[r2SCAN] HfZrO4 (Pc), Ga on Hf's site next to interstitial H, polar orthorhombic phase, Hf and Zr in alternate (001) planes, charge 0 (remark: such values missed their lab check, which had only other elements): defect-induced change in the 4f binding energy of one hafnium atom 3.2 Å from the center of the defect (initial-state model, relative to the perfect crystal) = 0.16 eV, defect-induced change in the 3d binding energy of one zirconium atom 3.3 Å from the center of the defect (initial-state model, relative to the perfect crystal) = 0.12 eV, defect-induced change in the 4f binding energy of one hafnium atom 3.4 Å from the center of the defect (initial-state model, relative to the perfect crystal) = -0.18 eV, defect-induced change in the 3d binding energy of one zirconium atom 3.4 Å from the center of the defect (initial-state model, relative to the perfect crystal) = -0.21 eV, defect-induced change in the 3d binding energy of one zirconium atom 4.2 Å from the center of the defect (initial-state model, relative to the perfect crystal) = -0.07 eV